According to r²SCAN, RbCdSbF6 in P312 has a D_calc of 3.960 g/cm^3, a mean nearest-neighbor separation of 2.281 Å, a lattice constant a of 6.053 Å and a mean distance between the antimony site and the 6 closest atoms of 2.204 Å.
According to PBEsol, the Ru-Au compound RuAu₃ in P-6m2 has a D_calc of 17.76 g/cm^3, a mean nearest-neighbor separation of 2.799 Å, a lattice constant a of 2.806 Å, a unit cell dimension c of 9.486 Å and a mean distance between the gold site and the 12 closest atoms of 2.852 Å.
According to r²SCAN, the La-Zn-Sn compound La₂ZnSn in Pmm2 (remark: doubtful: two programs disagree under PBEsol) has a D_calc of 6.634 g/cm^3, a mean nearest-neighbor separation of 3.356 Å, a lattice constant a of 4.160 Å, a cell parameter along the b axis of 5.270 Å and a mean distance between the tin site and the 12 closest atoms of 3.481 Å.
According to r²SCAN, the Ta-Rh compound Ta₅Rh in Cmmm has a D_calc of 16.23 g/cm^3, a mean nearest-neighbor separation of 2.774 Å, a lattice constant a of 4.644 Å, a cell parameter along the b axis of 13.60 Å, a unit cell dimension c of 3.264 Å and a mean distance between the rhodium site and the 8 closest atoms of 2.800 Å.
According to r²SCAN, the Hf-Ti-Pt compound HfTi₂Pt₉ in P-3m1 has a D_calc of 18.21 g/cm^3, a mean nearest-neighbor separation of 2.773 Å, a lattice constant a of 5.590 Å, a unit cell dimension c of 6.839 Å, an average nearest-neighbor distance around Ti (CN = 12) of 2.787 Å and an average nearest-neighbor distance around Hf (CN = 12) of 2.808 Å.
According to PBEsol, CrMn2Ni in Fm-3m (+1.2% biaxial strain in the (001) plane) (remark: doubtful) has a D_calc of 8.087 g/cm^3, a mean nearest-neighbor separation of 2.451 Å, a minimum first-shell coordination distance d_min of Mn of 2.451 Å, a longest Mn bond length in the first coordination shell of 2.451 Å and an out-of-plane strain normal to (001) of -1.683 %.
At the r²SCAN level, Mg₃ZnTe₄ (magnesium zinc telluride) in I-42m shows a D_calc of 4.149 g/cm^3, a mean nearest-neighbor separation of 2.715 Å, a lattice constant a of 6.383 Å, a unit cell dimension c of 12.74 Å and a mean distance between the tellurium site and the 4 closest atoms of 2.763 Å.
According to r²SCAN, NaKS in F-43m has a D_calc of 1.803 g/cm^3, a mean nearest-neighbor separation of 3.042 Å, a lattice constant a of 7.026 Å and a mean distance between the potassium site and the 4 closest atoms of 3.042 Å.
At the r²SCAN level, Be₂Zn₂TeSe₃ in Pm shows a D_calc of 5.018 g/cm^3, a mean nearest-neighbor separation of 2.337 Å, a lattice constant a of 6.447 Å, a cell parameter along the b axis of 3.884 Å, a unit cell dimension c of 6.785 Å and an interaxial angle β in the conventional cell of 90.42 °.
At the r²SCAN level, InAuO2 in P63/mmc shows a D_calc of 9.676 g/cm^3, a mean nearest-neighbor separation of 2.083 Å, a lattice constant a of 3.319 Å, a unit cell dimension c of 12.37 Å and a mean distance between the gold site and the 2 closest atoms of 2.050 Å.
At the r²SCAN level, TaMoCN in Pmn21 shows a D_calc of 12.05 g/cm^3, a mean nearest-neighbor separation of 2.166 Å, a lattice constant a of 2.951 Å, a cell parameter along the b axis of 5.548 Å, a unit cell dimension c of 5.098 Å and a mean distance between the molybdenum site and the 6 closest atoms of 2.167 Å.
At the HSE06 level, BaPb₅Sr₂Ta₄O₁₈ in P-6 shows a D_calc of 8.103 g/cm^3, a mean nearest-neighbor separation of 2.112 Å, a lattice constant a of 5.941 Å, a unit cell dimension c of 15.83 Å, an average nearest-neighbor distance around Ba (CN = 6) of 2.841 Å and an average nearest-neighbor distance around Pb (CN = 6) of 2.623 Å.
According to rVV10, YSBr in Pmmn has a D_calc of 3.803 g/cm^3, a mean nearest-neighbor separation of 2.766 Å, a lattice constant a of 4.095 Å, a cell parameter along the b axis of 5.397 Å, a unit cell dimension c of 7.938 Å and a mean distance between the yttrium site and the 6 closest atoms of 2.776 Å. In the lab, it shows a density of 3.79 g/cm³ (FeOCl type, X-ray density).
At the PBEsol level, K₂CdSnBr₆ (potassium cadmium tin bromide) in R3 shows a D_calc of 3.904 g/cm^3, a mean nearest-neighbor separation of 2.875 Å, a lattice constant a of 7.764 Å, a unit cell dimension c of 19.28 Å and a mean distance between the potassium site and the 6 closest atoms of 3.331 Å.
According to r²SCAN, AgGaSe2 in P-4m2 has a D_calc of 5.610 g/cm^3, a mean nearest-neighbor separation of 2.488 Å, a lattice constant a of 3.954 Å, a unit cell dimension c of 6.354 Å and a minimum Ag–neighbor distance d_min of 2.640 Å. When AgGaSe2 (chalcopyrite, I-42d) is measured, the density is 5.84 g/cm³ (X-ray).
At the r²SCAN+rVV10 level, Ni₂InF₈ (nickel indium fluoride) in C2/m (remark: not the ground state) shows a D_calc of 4.847 g/cm^3, a mean nearest-neighbor separation of 1.910 Å, a lattice constant a of 9.356 Å, a cell parameter along the b axis of 6.824 Å, a unit cell dimension c of 4.124 Å and an interaxial angle β in the conventional cell of 91.14 °.
According to PBEsol, the Fe-Ni-Au compound Fe₂Ni₃Au in P4/mmm has a D_calc of 11.30 g/cm^3, a mean nearest-neighbor separation of 2.480 Å, a lattice constant a of 2.593 Å, a unit cell dimension c of 10.60 Å and a mean distance between the gold site and the 12 closest atoms of 2.672 Å.
According to HSE06, Mg₂Bi₃As (magnesium bismuth arsenide) in C2 has a D_calc of 6.755 g/cm^3, a mean nearest-neighbor separation of 2.735 Å, a lattice constant a of 9.564 Å, a cell parameter along the b axis of 9.059 Å, a unit cell dimension c of 4.969 Å and an interaxial angle β in the conventional cell of 121.0 °.
At the r²SCAN level, the Fe-Mn compound Fe₇Mn in Im-3m shows a D_calc of 7.628 g/cm^3, a mean nearest-neighbor separation of 2.507 Å, a lattice constant a of 5.790 Å and a mean distance between the manganese site and the 8 closest atoms of 2.507 Å.
At the r²SCAN level, Heusler NbCo₂Al in Fm-3m (-0.8% biaxial strain in the (001) plane) shows a D_calc of 7.617 g/cm^3, a mean nearest-neighbor separation of 2.563 Å, a minimum first-shell coordination distance d_min of Nb of 2.563 Å, a longest Nb bond length in the first coordination shell of 2.563 Å and an out-of-plane strain normal to (001) of 0.766 %.
According to HSE06, CsRbLiRhBr6 in P3m1 has a D_calc of 4.153 g/cm^3, a mean nearest-neighbor separation of 2.754 Å, a lattice constant a of 7.562 Å, a unit cell dimension c of 6.520 Å, an average nearest-neighbor distance around Rb (CN = 9) of 3.724 Å and an average nearest-neighbor distance around Cs (CN = 9) of 3.792 Å.
At the r²SCAN level, AuPbAsO₄ in P-1 shows a D_calc of 7.892 g/cm^3, a mean nearest-neighbor separation of 1.842 Å, a lattice constant a of 4.880 Å, a cell parameter along the b axis of 5.875 Å, a unit cell dimension c of 8.557 Å and a mean distance between the gold site and the 2 closest atoms of 2.035 Å.
According to r²SCAN, the Al-Pt compound AlPt₃ in Pm-3m has a D_calc of 17.28 g/cm^3, a mean nearest-neighbor separation of 2.750 Å, a lattice constant a of 3.889 Å and a mean distance between the platinum site and the 12 closest atoms of 2.750 Å. When it is measured, a = 3.876 Å (Cu3Au type). When AlPt3 (phase not stated) is measured, the density is 17.453 g/cm³ (X-ray).
At the r²SCAN level, TaCu2 in P63/mmc shows a D_calc of 12.36 g/cm^3, a mean nearest-neighbor separation of 2.516 Å, a lattice constant a of 4.296 Å, a unit cell dimension c of 5.178 Å and a Cu-site bond distance averaged over the first neighbor shell of 2.726 Å.